Compound, System, Functional, Substitution energy E_sub [eV]
orthorhombic BeSiN2, "Cu_Si, 1 out of 8", r2SCAN+rVV10, 7.77